First-principles data

When the reaction Ru(hfac)2(CO)2* → Ru(hfac)(CO)2* + hfac* on Ru(0001) precovered with 0.6 hfac per nm² (1.59 nm² cell, hfac: hexafluoroacetylacetonate) is calculated with RPBE//rev-vdW-DF2 (remark: the clean surface was searched harder than the layer; DFT didn't follow the whole path; the clean surface's value is doubtful; it binds differently on the clean surface), the energy of the transition state less that on the clean surface, both relative to the gas is 0.65 eV.